With PBEsol, we obtain for Zr_Sc (14-fold site) in Ga₂InRuSc₄ (R3̄m) (1 in 16) a density of states within about 0.4 eV of the Fermi level of 0.488 states/eV per atom.
Calculations on Hᵢ⁰ in MnCa₂SbO₆ (C2/m) (40-atom cell, from the pure elements) with r2SCAN (remark: not the ground state) yield a formation energy of 3.43 eV.
Calculations on a ZnNb₄Si(101) slab (P4/mcc) (5.9 Å film) with HSE06 yield a density of states within about 0.2 eV of the Fermi level of 0.576 states/eV per atom.
Calculations on a L12 AgPt₃(311) slab (Pm3̄m) (3.6 Å film) with PET-OMat-S (machine-learned potential) yield a surface energy of 1.48 J/m².
Calculations on a bismuth substitutional on iridium in Ir1 Nb1 (P4/mmm, No. 123) (1/16 substitution) with HLE17 yield a density of states within about 0.4 eV of the Fermi level of 0.810 states/eV per atom.
With EV93, we obtain for an AgYSe₂(001) slab (P2₁2₁2₁) (13.6 Å film) an ionization energy of 5.53 eV.
With r2SCAN, we obtain for Re_Zn in hexagonal ZnSe (1 in 24) a lattice constant a of 4.006 Å, a lattice constant c of 6.561 Å, a mean distance from the doped site to its 4 nearest neighbours of 2.439 Å and a change in volume per atom of 0.211 %.
Calculations on a Hf₆C₃N₂O(100) slab (C2/m) (6.8 Å film) with r2SCAN yield a mean distance to the nearest neighbour of 2.219 Å, a distance between the film's outermost nuclei of 4.679 Å and a shortest distance between two atoms of 2.179 Å.